Calculated properties

According to PBEsol+DMFT, Ba3 Fe1 O9 Sn2 (P-3m1) has a long-time d-shell moment in the paramagnet (maximum over sites) of 3.936 Bohr magnetons and a highest instantaneous on-site magnetic moment of the d electrons of 4.074 Bohr magnetons. At the PBEsol+DMFT level, Ni1 O4 V1 (P2/c) shows a long-time d-shell moment in the paramagnet (maximum over sites) of 0.855 Bohr magnetons, a highest instantaneous on-site magnetic moment of the d electrons of 1.401 Bohr magnetons and a QP mass enhancement of 2.875.